According to r2SCAN + T-matrix and Boltzmann transport, Zr substituting for C in 4H-silicon carbide (polytype 4H, C k-site, charge state +1, 1 unpaired e⁻, Zr relaxed off-site, carrier scattering excluded, direction-averaged) (remark: this method missed its lab check on dopants that give free carriers; the defect's scattering is probably a little low; leaves out scattering by the defect's spin or reorientation) has a threshold defect concentration (lowering the lattice thermal conductivity at 300 K by 10%) of 1.4e+18 cm⁻³ and a threshold defect concentration (lowering the lattice thermal conductivity at 300 K by 50%) of 2.7e+19 cm⁻³.